Simulation summary

O6 Si2 Zr1 (space group C222), uniaxial strain ε = +2% along [100] by optB88-vdW → electron effective mass m* 0.60 m0
graphite (C) (space group P63/mmc) by rev-vdW-DF2 → frequency of the lowest Γ-point optical mode (negative values denote imaginary frequencies) 46.46 1/cm
Ge1 Hg2 (space group Fm-3m) by DFT (PBEsol) → DOS near EF (about ±0.2 eV) 0.369 states/eV per atom, average vF 9.567 10⁵ m/s
Bi2 S3 (space group R-3m), uniaxial strain ε = -1% along [11-20] by PBE+D3(BJ) → c-axis lattice parameter 27.46 Å, density 6.743 g/cm^3, mean nearest-neighbour distance 2.772 Å, minimum distance from S to its nearest neighbors 2.725 Å, longest S–neighbour distance in the first coordination sphere 2.963 Å, average strain perpendicular to the loading direction 0.327 % [experiment: unstrained Bi2 S3 (bismuthinite, Pnma): density = 6.78 g/cm³]